Relaxed structures from a DFT study of the gas-phase protolysis MoH2(EtCp)2 + HCl → MoH(EtCp)2Cl + H2

They can include metastable forms and fragments. Learned potentials proposed many of the starting structures.

The reactants' complex (14 C, 1 Cl, 21 H and 1 Mo atoms, singlet), relaxed in ωB97X-D3(BJ):
37
pbc="F F F"
Mo 0.554 0.232 -0.436
C -3.393 0.986 -0.324
H -4.243 1.59 0.03
H -2.87 0.571 0.551
H -3.805 0.146 -0.904
C -2.443 1.834 -1.166
H -2.111 2.715 -0.595
H -2.98 2.22 -2.051
C -1.225 1.103 -1.665
C -1.122 -0.289 -1.945
H -1.891 -1.033 -1.745
C 0.153 -0.564 -2.52
H 0.497 -1.533 -2.876
C 0.849 0.684 -2.597
H 1.838 0.833 -3.025
C 0.007 1.711 -2.056
H 0.227 2.776 -2.005
C -0.085 -1.288 3.225
H -0.41 -2.106 3.886
H -0.929 -1.011 2.574
H 0.151 -0.421 3.863
C 1.118 -1.718 2.391
H 1.959 -1.974 3.06
H 0.884 -2.636 1.83
C 1.623 -0.676 1.426
C 1.556 0.735 1.593
H 1.046 1.25 2.404
C 2.256 1.366 0.527
H 2.402 2.438 0.405
C 2.774 0.324 -0.309
H 3.396 0.465 -1.19
C 2.371 -0.939 0.235
H 2.642 -1.927 -0.135
H -0.433 -0.941 0.249
H -0.514 1.037 0.556
Cl 0.056 -3.629 -0.761
H 0.095 -2.333 -0.499
